First-principles data

Compound & Space group & Method & Result \\
\hline
Y$_{2}$ZnTe$_{4}$ & Pnma & r²SCAN shifted to the HSE06 gap with spin–orbit coupling & index of refraction along a at a wavelength of 589 nm 3.31; refractive index at 589 nm for light polarized along b 3.38; refractive index at 589 nm for light polarized along c 3.31 \\
Ba$_{14}$Sn$_{3}$As$_{12}$ & R3 & r²SCAN+rVV10 shifted to the HSE06 gap & n$_{⊥c}$ (λ = 589 nm) 4.21; refractive index at 589 nm for light polarized along c 3.53 \\
AgS$_{2}$Cl & C2/m & r²SCAN+rVV10 shifted to the HSE06 gap & n(589 nm, E nearly ⊥ ac) 3.94; real part of the refractive index at 589 nm with the electric field 9° off the a axis 3.34; refractive index at 589 nm approximately along c* 3.59 \\
CsEuBi & P4/nmm & r²SCAN+rVV10 shifted to the HSE06 gap & n$_{⊥c}$ (λ = 589 nm) 2.60; refractive index at 589 nm for light polarized along c 2.67 \\
VFe4AlSi2 & R-3m & r²SCAN shifted to the HSE06 gap & n$_{⊥c}$ (λ = 589 nm) 6.29; refractive index at 589 nm for light polarized along c 6.25 \\
BaLuCuTe2Se & Cmcm & r²SCAN+rVV10 shifted to the HSE06 gap & index of refraction along a at a wavelength of 589 nm 3.10; refractive index at 589 nm for light polarized along b 3.15; refractive index at 589 nm for light polarized along c 3.03 \\
K$_{2}$ScSi$_{4}$O$_{10}$F & I4/m & r²SCAN shifted to the HSE06 gap & n$_{⊥c}$ (λ = 589 nm) 1.57; refractive index at 589 nm for light polarized along c 1.54 \\
Pa$_{2}$ICl$_{8}$ & C2/m & r²SCAN+rVV10 shifted to the HSE06 gap & principal index of refraction at λ = 589 nm with vibration direction 38° from c 1.62; real part of the refractive index at 589 nm with the electric field 27° off the a axis 1.94; refractive index at 589 nm for light polarized along b 1.98 \\
Ag$_{2}$CdF$_{4}$ & Cmmm & r²SCAN shifted to the HSE06 gap & index of refraction along a at a wavelength of 589 nm 1.66; refractive index at 589 nm for light polarized along b 1.65; refractive index at 589 nm for light polarized along c 1.68 \\
In$_{2}$(C$_{2}$O$_{4}$)$_{3}$·6H$_{2}$O & P2$_{1}$/c & r²SCAN+rVV10 shifted to the HSE06 gap & refractive index at 589 nm for light polarized along b 1.53; principal index of refraction at λ = 589 nm with vibration direction 38° from c 1.62; real part of the refractive index at 589 nm with the electric field 31° off the a axis 1.73 \\
FeTh$_{2}$S$_{5}$ & C2/c & r²SCAN shifted to the HSE06 gap & refractive index at 589 nm for light polarized along b 2.78; real part of the refractive index at 589 nm with the electric field 34° off the a axis 2.82; principal index of refraction at λ = 589 nm with vibration direction 41° from c 2.89 \\
CeS$_{2}$I$_{2}$ & P$\bar{1}$ & r²SCAN+rVV10 shifted to the HSE06 gap & principal index of refraction at λ = 589 nm with vibration direction 48° from c 2.56; RI at 589 nm (vibration direction 8° from b) 3.17; real part of the refractive index at 589 nm with the electric field 43° off the a axis 3.12 \\
BaCr$_{2}$PaO$_{8}$ & P$\bar{1}$ & r²SCAN+U shifted to the HSE06 gap & real part of the refractive index at 589 nm with the electric field 46° off the a axis 2.12; principal index of refraction at λ = 589 nm with vibration direction 39° from c 2.14; RI at 589 nm (vibration direction 55° from b) 2.39 \\
RbCuPuS3 & Cmcm & r²SCAN+rVV10 shifted to the HSE06 gap & index of refraction along a at a wavelength of 589 nm 3.46; refractive index at 589 nm for light polarized along b 2.38; refractive index at 589 nm for light polarized along c 3.68 \\
K$_{2}$Ga$_{4}$O$_{7}$ & P$\bar{3}$1m & r²SCAN shifted to the HSE06 gap & n$_{⊥c}$ (λ = 589 nm) 1.84; refractive index at 589 nm for light polarized along c 1.81 \\
Mg$_{3}$Cd$_{2}$O$_{4}$(OH)$_{2}$ & P$\bar{3}$m1 & r²SCAN+rVV10 shifted to the HSE06 gap & n$_{⊥c}$ (λ = 589 nm) 1.86; refractive index at 589 nm for light polarized along c 1.92 \\
TlCuRhBr6 & C2 & r²SCAN+rVV10 shifted to the HSE06 gap & principal index of refraction at λ = 589 nm with vibration direction 33° from c 2.00; real part of the refractive index at 589 nm with the electric field 32° off the a axis 2.32; refractive index at 589 nm for light polarized along b 2.55 \\
CaYCuTe$_{2}$S & Cmcm & r²SCAN shifted to the HSE06 gap & index of refraction along a at a wavelength of 589 nm 3.41; refractive index at 589 nm for light polarized along b 3.47; refractive index at 589 nm for light polarized along c 3.19 \\
SrCaCoF$_{7}$ & Pnma & r²SCAN+U shifted to the HSE06 gap & index of refraction along a at a wavelength of 589 nm 1.54; refractive index at 589 nm for light polarized along b 1.49; refractive index at 589 nm for light polarized along c 1.53 \\
Cs2Zr7CI18 & R-3 & r²SCAN+rVV10 shifted to the HSE06 gap & n$_{⊥c}$ (λ = 589 nm) 2.77; refractive index at 589 nm for light polarized along c 2.73 \\
C$_{11}$H$_{14}$BrKN$_{4}$O$_{2}$Pt & C2/m & r²SCAN+rVV10 shifted to the HSE06 gap & principal index of refraction at λ = 589 nm with vibration direction 9° from c 1.64; refractive index at 589 nm for light polarized along b 1.89; refractive index at 589 nm nearly normal to the bc plane 1.90 \\
Cu2Ti3O8 & C2/m & r²SCAN shifted to the HSE06 gap & principal index of refraction at λ = 589 nm with vibration direction 25° from c 2.23; real part of the refractive index at 589 nm with the electric field 35° off the a axis 2.28; refractive index at 589 nm for light polarized along b 2.40 \\
La2ZnS4 & P21/m & r²SCAN shifted to the HSE06 gap & refractive index at 589 nm for light polarized along b 2.64; refractive index along a* (λ = 589 nm) 2.73; refractive index at 589 nm for light polarized along c 2.79 \\
TlCeIn2Br6 & R3 & r²SCAN+U shifted to the HSE06 gap & n$_{⊥c}$ (λ = 589 nm) 1.93; refractive index at 589 nm for light polarized along c 1.89 \\